Calculated properties

Task: estimate the r²SCAN result for amorphous Nb-Pb-Te-O (cation ratio Nb:Pb:Te = 26:16:58) (remark: a learned potential made the glass).
Answer: dielectric constant κ (static) 24.504

Q: What does r²SCAN give for amorphous Hf55Al17Ti15Sr13 oxide (remark: a learned potential made the glass)?
A: The dielectric constant κ (static) is 18.520.

Task: estimate the r²SCAN result for amorphous Si78La16B6 oxynitride with 44% N (remark: a learned potential made the glass).
Answer: dielectric constant κ (static) 9.364

Q: What does r²SCAN give for amorphous Si69Al16Ti15 oxide (remark: a learned potential made the glass)?
A: The dielectric constant κ (static) is 5.287.

Q: What does r²SCAN give for amorphous ITZO (Zn:In:Sn = 48:39:13) (remark: a learned potential made the glass)?
A: The dielectric constant κ (static) is 15.015.

Q: What does r²SCAN give for amorphous germanium-arsenic-selenium (42 at.% Ge, 27 at.% As and 31 at.% Se) (remark: a learned potential made the glass)?
A: The dielectric constant κ (static) is 20.701.

Q: What does r²SCAN give for amorphous Hf87Zr13 oxide (remark: a learned potential made the glass)?
A: The dielectric constant κ (static) is 19.977.

Task: estimate the r²SCAN result for amorphous Al-Y-Si-O (cation ratio Al:Y:Si = 69:25:6) (remark: a learned potential made the glass).
Answer: dielectric constant κ (static) 10.651

Task: estimate the r²SCAN result for amorphous tin-silicon-selenium (9 at.% Sn, 15 at.% Si and 76 at.% Se) (remark: a learned potential made the glass).
Answer: dielectric constant κ (static) 8.841

Q: What does r²SCAN give for amorphous Ti-Ta-Al-O (cation ratio Ti:Ta:Al = 53:30:17) (remark: a learned potential made the glass)?
A: The dielectric constant κ (static) is 21.266.

Q: What does r²SCAN give for amorphous Al-Nb-Mg-Hf-O (cation ratio Al:Nb:Mg:Hf = 38:30:18:14) (remark: a learned potential made the glass)?
A: The dielectric constant κ (static) is 13.040.

Q: What does r²SCAN give for amorphous In-Si-Sn-O (cation ratio In:Si:Sn = 47:30:23) (remark: a learned potential made the glass)?
A: The dielectric constant κ (static) is 11.077.